Calculated properties

Crystal, Symmetry, Case, Functional, Remark, Result
interstitial H near the interfaces of the HfO2/SiO2/Si(001) structure, -, "4.8 Å into the amorphous HfO2 from interface 2, the first interface of SiO2 with HfO2, bonded to 1 O at charge +1, bonded to 3 Hf at charge -1, Fermi level at the VBM of Si, against H2 molecules", hybrid DFT (HSE06), one site in one model; not checked against measurements, E_f (q = +1) 0.29 eV; E_f (q = -1) 0.68 eV
an extra Bi atom in porous organosilicate glass (SiCOH) with two methyl groups to three Si, -, Fermi level at mid-gap, DFT (r2SCAN), not checked against measurements; the glass is a bond-switching model, thermodynamically stable charge state 0.00 e
monoclinic hafnium oxide, P21/c, "complex of a Sc-on-Hf substitution and a Sc-on-Hf substitution, q = 0", DFT (r2SCAN), such values missed their lab check, "initial-state O 1s BE shift vs. pristine bulk (one atom, 5.7 Å from defect center) 0.21 eV"
zinc-blende ZnS, F-43m, interstitial Au, hybrid DFT (HSE06), a lower state may be missing; a charge may not be stable; this method missed its lab check on levels, ZPL energy for hole capture by the 0 charge state 3.02 eV; lattice relaxation energy for hole capture by the 0 charge state 0.79 eV; mean phonon energy ħω for hole capture at q = 0 25 meV; classical barrier for nonradiative hole capture in charge state 0 1.60 eV; vertical emission energy for radiative hole capture by the 0 state 2.24 eV; full width at half maximum of the emission band at 300 K for hole capture at charge 0 0.49 eV
gaseous NiF(iPr-amd), -, "name: (N,N'-diisopropylacetamidinato)fluoronickel", ωB97M-V//ωB97X-D3(BJ), "the singlet is spin-contaminated, so the true gap may differ much", E(singlet) − E(triplet) 0.39 eV
bixbyite yttrium oxide, -, "complex of a Ca-on-Y substitution and an interstitial H atom, charge 0, C1 symmetry, local vibrational mode: the highest of 3, mainly a stretch of O-H", DFT (r2SCAN), -, harmonic vibrational frequency 3427 cm⁻¹; harmonic wavenumber with deuterium substituted for the hydrogen atom of the defect 2495 cm⁻¹; harmonic vibrational frequency with ¹⁸O substituted for ¹⁶O at an O site 0.98 Å from the defect H atom 3416 cm⁻¹
"amorphous multicomponent oxide with In, Ga and Zn cations in a mole ratio of 1:1:2", -, "O atom (bonded to 1 Ga and 2 Zn; 3.44 Å from the defect) at an O vacancy with one H 3.1 Å away (charge -1; as H on metal; the missing O was bonded to 2 Ga and 1 Zn; the metals nearest to the vacant site are In at 1.8 Å, Zn at 2.1 Å, Ga at 2.7 Å, In at 3.0 Å and Ga at 3.1 Å)", HSE06 on r2SCAN geometries, "such values missed their lab check; a learned potential made the glass; it may ionize in a larger cell; metals trap two of the electrons, and in HSE06 such forms are almost never as stable as charge +1", electric quadrupole coupling constant C_Q of the O-17 nucleus 5.67 MHz
gallium dangling bond back-bonded to three arsenic atoms near the interface of Al2O3 with the (110) surface of In0.5Ga0.5As, -, "1.2 Å into the In0.5Ga0.5As from interface 1, the upper (110) face of In0.5Ga0.5As against Al2O3, total charge -1, reaction: Ga-H + H in a bond of the channel → bare Ga + H2", HSE06 + transition-state theory with a kT/h prefactor, one path at one site in one model; the bonds that change differ from those named; not checked against measurements, "decadic logarithm of the forward rate constant in 1/s, corrected for zero-point energy, at 125 °C 2.3; decadic logarithm of the forward rate constant in 1/s, corrected for zero-point energy, at 400 °C 6.9"
Br-doped 2H-MoTe2 (P63/mmc) with 2.08% of Te sites substituted (5.4×10²⁰ cm⁻³), -, "bulk layered host, neutral dopants in periodic supercell geometry, lattice held at undoped r2SCAN+rVV10 values, site sym. m, w/o SOC", r2SCAN on r2SCAN+rVV10 geometries, "not checked against measurements; another form is close in energy, and other methods may prefer it", "EC,K − E_CBM (undoped host) 0.139 eV; doping-induced change in the K conduction-valley energy relative to the CBM -0.005 eV; depth of the K hole valley below the top of the valence band in the undoped host 0.071 eV; change on doping in the depth of the valence valley at K below the valence band edge -0.012 eV"
ordered In0.25Al0.75As, P-43m, "C-on-As substitution, ordered alloy, chemical potentials referenced to the elemental phases", hybrid DFT (HSE06), not checked against measurements, ΔHf (EF = E_VBM + Eg/2) 2.26 eV; q minimizing the formation energy E_f(q) at EF = Eg/2 above the VBM -1 e; formation energy in the -1 charge state with the Fermi level at the valence band maximum 3.34 eV
β-Si3N4(0001) covered with NH2 (6.0 nm⁻²) and NH (6.0 nm⁻²), -, "band of the rock of BH2 bonded to B and N (one mode per cell) at the reacting site after the step N-H* + B2H6 → N-B2H5* + H2, computational cell 1.5 nm² in area", DFT (PBEsol), such values missed their lab check in r2SCAN+rVV10; the product may have lower forms, harmonic frequency 900 cm⁻¹
RuAl, Pm-3m, "H-O pair (interstitial H and interstitial O), CsCl type structure, 108-site supercell", DFT (r2SCAN), -, H–O separation in the most stable configuration found 2.30 angstrom
SiO2 on Si0.75Ge0.25(001) strained to Si, -, "Si dangling bond (backed by two Si and one Ge, a centre of the Pb family) near the interface, 0.9 Å into the Si0.75Ge0.25 from interface 1, total charge 0, reaction: Si• + H2 → Si-H + H", DFT (r2SCAN), one path at one site in one model; the same calculation in HSE06 missed its lab check, reaction energy for infinitely separated reactants and products 1.23 eV
"amorphous SiO2 surface with OSiMe3 and OH densities of 2.1 and 2.1 nm⁻², respectively", -, "surface C atom (bonded to 3 H, and to C of the adsorbate; level with the adsorbate-free surface's top heavy atom) beside reacted CO (turned into C2H3O (with CH3 from the slab, on Si)), at a coverage of 0.69/nm²", HSE06 ΔSCF on r2SCAN+rVV10 geometries, "its lab check passed, but had no case like this; one small patch, and a learned potential made the glass; the surface is metastable, as it has a lower form; other products may be lower", "C 1s BE (vs. E_vac of the adsorbate-free surface, one-point calibration to experiment) 289.68 eV"
"thermal atomic layer deposition of ruthenium from (p-cymene)(1,3-cyclohexadiene)ruthenium and O2 on the Ru(10-11) surface", -, "doses: 10 Pa for 2 s then 100 Pa for 10 s, with 5 s purges, chd: 1,3-cyclohexadiene, cymene: p-cymene", a mean-field microkinetic model on RPBE//rev-vdW-DF2 (worse than guessing on published processes), "this model missed its lab check; the model has no sink for the precursor's carbon, so any that stays limits growth; saturation is unsure, as dense layers rebuild the surface; etching; that may be false, as this functional puts deposition too far uphill; etching may be this functional's error", net Ru loading per cycle at T = 400 °C -0.65 atoms/nm²
"SiHI2 on CoSi2(111), Si termination, precovered with 3.4 (EtCp) per nm²", -, slab area 1.49 × 10⁻¹⁴ cm² per cell, r2SCAN+rVV10//rev-vdW-DF2, the same calculation in rev-vdW-DF2 missed its lab check on clean surfaces; the layer has a lower arrangement that the search missed, "formation energy taking HI(g), SiH4(g) and H2(g) as reference states -1.76 eV"